Simulation summary

trigonal InGaSTe [No. 156]
functional: r2SCAN+D3(BJ)
average volume per atom: 28.4 Å3/atom

rhombohedral MgHg3S4 [No. 160], +4.5% biaxial strain in the (11-20) plane
functional: DFT-HSE06
calculated band gap: 0.65 eV